Simulation summary

gaseous SrO, name: strontium monoxide | CCSD(T)//ωB97X-D3(BJ) (remark: not checked against measurements) | ionization energy without geometry relaxation: 6.55 eV | adiabatic ionisation potential (AIP): 6.49 eV | EA (vertical): 0.66 eV | EA_ad: 0.73 eV | VDE (anion): 0.74 eV
interstitial H in amorphous In-Ga-Zn oxide (In:Ga:Zn = 1:1:4), 156-atom sample no. 2 | HISS (remark: a learned potential made the glass; not checked against measurements) | depth of the (+1/-1) level below the conduction band edge with each charge state at its most stable site and only the hydride counted at -1: -0.68 eV | energy separation EC − ET for the +1/-1 transition between the lowest-energy sites of the two charge states: -0.58 eV
the reaction H2* + Cl* → HCl* + H* on Al/Ir-terminated IrAl(110) | rev-vdW-DF2 (remark: not checked against measurements) | ΔE of reaction with adsorbates at infinite separation: 0.18 eV
SnO2 (P42/mnm) with W on 4.17% of the Sn sites (1.1×10²¹ cm⁻³), periodic array of neutral dopants, at the undoped r2SCAN lattice, no spin-orbit coupling | HSE06 on r2SCAN geometries (remark: not checked against measurements; dopant states pin the Fermi level, so the carrier count is an estimate) | mean energy of the second-lowest majority-spin W d level in the conduction band (above the valence band edge): 5.06 eV | bottom of the second-lowest majority-spin W d level in the conduction band (above the valence band edge): 5.04 eV | top of the second-lowest majority-spin W d level in the conduction band (above the valence band edge): 5.10 eV | filling of the second-lowest majority-spin W d level in the conduction band: 0.0 % | share on W of the second-lowest majority-spin W d level in the conduction band: 70 %
gas-phase dissociative ionization e⁻ + InMe(O2CH) → In(O2CH)⁺ + CH3 + 2 e⁻ | r2SCAN-D4//ωB97X-D3(BJ) (remark: not checked against measurements) | 0 K thermochemical threshold energy: 9.63 eV
bare Mo(110) slab, reaction MoCl5 → MoCl4* + Cl* at a full inhibitor layer of 1-octanethiol (bound by OctSH → C8H17S* + ½ H2; 5.9 per nm²), less one molecule per cell,, 1.54 nm² cell, gas at 10 Pa | transition-state theory on r2SCAN+rVV10 (remark: not checked against measurements; each molecule is taken to wait as the bound ion; from a constrained structure, not a true saddle; the adsorbed precursor is ionized, so this holds only at about one per cell; the inhibitors move aside, over an unknown barrier; the reference layer relaxed to a lower form; the top may be a constrained point on the way into the layer; with estimated vibrations) | base-10 logarithm of the per-site net rate in s⁻¹ at 250 °C, assuming no competing reactions: 1.7 | base-10 logarithm of the per-site net rate in s⁻¹ at 400 °C, assuming no competing reactions: 1.9 | base-10 logarithm of the per-site net rate in s⁻¹ at 550 °C, assuming no competing reactions: 1.4
full-Heusler Ga₂RhLi, r2SCAN structure | HSE06 + Boltzmann transport with a constant mean free path (remark: the same calculation in r2SCAN missed its lab check) | ordinary RH at 295 K (low-field limit, negative if electron-like): 0.635 ×10⁻¹⁰ m³/C
wurtzite AlN in P63mc, Ni on Al's site, net spin 2 μB at charge +1 and 3 μB at charge 0 | r2SCAN (remark: such energies were too low in their lab check) | vertical transition energy for radiative electron capture, initial charge state +1: 4.32 eV | vertical absorption energy for exciting a valence band electron to the defect at charge +1: 0.58 eV